Calculated properties

compound & space group & theory & calculated smallest direct band-gap energy E$_{g}$,dir [eV] \\
\hline
barium strontium arsenide (BaSr$_{2}$As$_{2}$) & Pnma & r²SCAN & 0.81 \\